addition reaction RuO<sub>4</sub> + Si<sub>2</sub>H<sub>6</sub> → RuO<sub>2</sub>(SiH<sub>3</sub>O)<sub>2</sub> in the gas phase; ωB97X-D3(BJ); reaction entropy at 298 K and 1 bar -125.6 J/(mol K); zero-point contribution to the reaction enthalpy 10.1 kJ/mol
C<sub>2</sub>H<sub>5</sub>* -> C<sub>2</sub>H<sub>4</sub>* + H* on RhSi(011) with the MnP structure, Si-terminated, in the b < a < c setting; RPBE//rev-vdW-DF2 (remark: not checked against measurements); reaction energy (each species adsorbed separately) 0.63 eV
Ta(HCl)(NH2)Cl2 adsorbed on N-terminated ε-TaN(10-11); RPBE//rev-vdW-DF2 (remark: the same calculation in rev-vdW-DF2 missed its lab check; some starts fell apart, so it may be short-lived); formation energy (against Ta(s), HCl(g), NH3(g) and H2(g)) -3.65 eV
cubic yttrium sesquioxide (#206), F<sub>i</sub>; DD-RSH-CAM (remark: the guest may have taken a host atom's site); distance from the F atom to its nearest neighbour, Y (charge +1) 2.31 Å
amorphous InGaZnO4 of low density (5.53 g/cm³), Ga atom (bonded to 4 O; 3.37 Å from the defect) at an O vacancy holding two H (charge +2; as one H on metal and a hydroxyl; the missing O was bonded to 4 In; nearest metals In at 2.3 Å, In at 2.3 Å, In at 2.3 Å, In at 2.6 Å and Ga at 3.6 Å); r²SCAN (remark: such values missed their lab check; a learned potential made the glass); quadrupole coupling C_Q of ⁷¹Ga 19.6 MHz; field-gradient asymmetry η 0.36
(benzene)(1,3-cyclohexadiene)ruthenium adsorbed on amorphous HfO2 with 6.7 OH per nm², molecularly adsorbed at 0.84 per nm²; HSE06-D3//r2SCAN+rVV10 (remark: not checked against measurements; one small patch, and a learned potential made the glass); adsorption energy (negative if bound) -1.52 eV
V_O defect in amorphous In-Ga-Zn oxide, In/Ga/Zn = 2/1/1, 171-atom model no. 1; DD-PBE0 + transition-state theory with r2SCAN prefactors (remark: a learned potential made the glass; not checked against measurements; corrected for the glass's own relaxation); log10 of the defect's diffusivity in cm²/s (at 100 °C, Fermi level at the conduction band minimum, with trapping at charge 0) -23.7; log10 of the defect's diffusivity in cm²/s (at 200 °C, Fermi level at the conduction band minimum, with trapping at charge 0) -18.5; log10 of the defect's diffusivity in cm²/s (at 300 °C, Fermi level at the conduction band minimum, with trapping at charge 0) -15.1; log10 of the defect's diffusivity in cm²/s (at 400 °C, Fermi level at the conduction band minimum, with trapping at charge 0) -12.7
surface reaction SiClN(C(CH<sub>3</sub>)(NCH(CH<sub>3</sub>)<sub>2</sub>))(CH(CH<sub>3</sub>)<sub>2</sub>)(ads) → iPr-amd(ads) + SiCl(ads) on the Co/Si termination of CoSi(100), iPr-amd: N,N'-diisopropylacetamidinate; rev-vdW-DF2 (remark: not checked against measurements); reaction energy (each species adsorbed separately) -0.34 eV
bare Mo(110) slab, Cl atom (in Cl2Mo; bonded to Mo, and to Mo of the surface) of the adsorbed product of the step MoCl3* → MoCl2* + Cl* (earlier: MoCl5 dissociates at its bond to Cl, then the fragment gives Cl to the face), θ = 0.89 nm⁻²; PBEsol ΔSCF on r2SCAN+rVV10 geometries (remark: not checked against measurements; the product may have lower forms); core-level Cl 2p3/2 binding-energy shift (relative to Cl bonded to H in gaseous HCl, after adding the adsorbate-free surface's work function) -3.75 eV
Ir (iridium) (#225), suspended (110)-oriented film, 0.68 nm in thickness,, slab of 5 atomic layers, ordered O adlayer (9.5 atoms/nm²) on the top surface, 300 K, transport along [001]; RPBE on rescaled r2SCAN geometries (remark: not checked against measurements; for the clean film: functionals differ widely on its moments); ratio to the clean film's ballistic conductance (along the same crystal direction) 0.490
non-crystalline Al<sub>3</sub>O<sub>3</sub>N, reaction Al-N + H2O → Al-OH + H-N of one molecule with one Al-N bond, local environment of one typical 1.82 Å bond: 2 O and 2 N around the attacked Al, 4 Al around the leaving N, whose remaining bonds make 106°, 115° and 127° with that bond; PBE0-D3(BJ) on r2SCAN+rVV10 geometries (remark: barely checked against measurements; a learned potential made the glass; other bonds change too; probably about 0.2 eV too low, to judge by coupled cluster on molecules; the search is unsure in glasses with a metal; includes the molecule's move from another atom, where it may react more easily; the attacked bond doesn't fully break); activation barrier (from the molecule's lowest state beside the bond) 1.51 eV
CF2 adsorbed on fluorinated monoclinic ZrO2(-111), with 18.0 F per nm², coverage 0.75 per nm², intact; ωB97M-V//r2SCAN+rVV10 (remark: not checked against measurements; the surface is metastable, as it has a lower form); adsorption energy (negative if bound) -0.87 eV